crystal; symmetry; case; functional; remark; substitutional energy [eV]
orthorhombic K3YB2O6; Pnnm; P at the O position (site 2 of 2), substitution level 1/24; GGA-PBEsol; -; 6.4
beta1-Cu3Al; Fm-3m; Sb at the Al position, substitution level 1/8; DFT-LDA; doubtful: it includes the strain energy of another functional's geometry; 1.6
TaRuRhGa; I-4m2; Zn substituting for Ga, 1 in 8; GGA-PBEsol; -; 0.4
rhombohedral MnCo2Al4; R-3m; Hf at the Mn position, substitution level 1/6; r²SCAN+rVV10; doubtful: it includes the strain energy of another functional's geometry; 0.8